v2-sregTM run on BiSnTi4N2 (#187) finished: calculated band gap = 0.00 eV